At the r²SCAN+SOC level, the (110) surface of Sr2CaBN3 (P4/mmm) (5.2 Å film) shows an electron affinity of 1.44 eV.
According to HSE12, the (010) face of Pd₅Sn (C2/m) (8.0 Å thick layer) (remark: doubtful: it includes the strain energy of another functional's geometry) has a surface energy of 1.40 J/m2.
According to PBEsol+DMFT, TaFeRhZn (F-43m) has a largest lasting moment of a d shell in the paramagnet of 0.167 μB, a largest instantaneous moment of a d shell of 1.704 μB and a mass enhancement of the quasiparticles of 1.366.
According to DFT-r2SCAN, Na₂LiTaS₄ (P-42m) has a lattice constant a of 6.867 Å and a lattice constant c of 6.091 Å.
At the BEEF-vdW level, FeSi₂ (P4/mmm) shows a density of states within about 0.4 eV of the Fermi level of 0.435 states/eV per atom.
At the DFT-PBEsol level, a neutral Te vacancy (next to 4 Hg) in CdHg3S2Te2 (Amm2) (32-atom cell, from the pure elements) shows a defect formation energy of 1.43 eV.
At the DFT-r2SCAN level, a Si(Pd) center (site 2 of 2) in D022 Pd₃In (substituted fraction x = 1/24) (remark: doubtful) shows a substitution energy of 0.48 eV.
According to rVV10, a neutral V(S) center (site 3 of 5) in ordered Hf₀.₂Ti₀.₈S₂ (P-3m1) (45 atoms per supercell) has a density of states within about 0.4 eV of the Fermi level of 0.382 states/eV per atom.
According to DFT-PBEsol, a neutral V(Ba) center (3-fold site) in Ba₂GaSnP (P-1) (supercell size: 30 atoms, reference: pure elements) has a defect formation energy of 4.27 eV.
According to DFT-PBEsol, TaTe₄ (Cccm) has a lattice constant a of 9.202 Å, a lattice constant b of 9.207 Å and a lattice constant c of 6.779 Å.
According to DFT-HSE06, the (100) surface of Ta4Co5 (I4/mmm) (12.0 Å film) has a work function of 3.75 eV.
At the DFT-HSE06 level, a neutral V(Si) center (site 2 of 5) in GeSi₅ (P-6m2) (48 atoms per supercell) shows a theoretical widest gap near the Fermi level of 0.287 eV and a theoretical gap between filled and empty levels of 0.287 eV.
According to DFT-PBEsol, Cs₄Li₄SeS₃ (Cm) (remark: doubtful: it relaxed to a cell whose proportions differ from the given one's by over 8%) has a hole mass (harmonic mean over directions) of 1.271 m_e and an energy of mixing from CsLiSe and CsLiS in the Cmcm structure of 0.876 meV/atom.
At the DFT-r2SCAN level, a Sr(Ba) center in Ba₂IrCuO₆ (I4/m) (substituted fraction x = 1/6) (remark: not the ground state) shows a lattice constant a of 5.518 Å, a lattice constant c of 8.646 Å, a mean distance from the doped site to its 12 nearest neighbours of 2.832 Å and a change in volume per atom of -0.927 %.
According to DFT-HSE06, the (110) face of Mn₃Co (Fm-3m) (6.0 Å thick layer) has a net moment of 3.53 μB/atom.
At the DFT-HSE06 level, a Ru(Nb) center in monoclinic AlNbO₄ (C2/m) (substituted fraction x = 1/6) shows a theoretical widest gap near the Fermi level of 2.774 eV, a theoretical gap between filled and empty levels of 2.774 eV, a net spin moment of the cell of 3 μB and a largest spin moment on one atom of 1.548 μB.